We ran RPBE ΔSCF on r2SCAN+rVV10 geometries on an I atom (bonded to Ti, and to Si of the surface) of intact adsorbed TiI4 on bare CoSi2(111), ending in a Si-Co-Si trilayer (coverage 0.91 per nm²) (remark: not checked against measurements; partly dissociated, with a bond stretched by over 18%; at best metastable, as a reacted form is lower) and found that its core-level I 3d5/2 binding-energy shift (relative to I bonded to Ti in gaseous titanium tetraiodide, after adding the adsorbate-free surface's work function) is -1.57 eV.
When an I atom (bonded to Al; accepting 2 H bonds from O; one of 3 alike) of intact adsorbed AlI3 on surface-hydroxylated (0001) α-Al₂O₃ (areal density of bridging OH = 15.3 nm⁻²) (at a coverage of 0.73/nm²) is calculated with HSE06 ΔSCF on r2SCAN+rVV10 geometries (remark: not checked against measurements), the I 3d5/2 core-electron binding energy shift (ΔCEBE) relative to I bound to Al in an isolated AlI₃ molecule is -3.87 eV.
We ran PBEsol ΔSCF on r2SCAN+rVV10 geometries on an I atom (bonded to Ge of the surface; one of 2 alike) of reacted SiI4 (split into I2Si (on Ge) and 2 × I (on Ge)) on bare Ge(100), with buckled dimers (p(2×2)) (coverage 0.78 per nm²) (remark: not checked against measurements; other products may be lower) and found that its I 3d5/2 core-electron binding energy shift (ΔCEBE) relative to I bound to Si in an isolated SiI₄ molecule is -2.63 eV.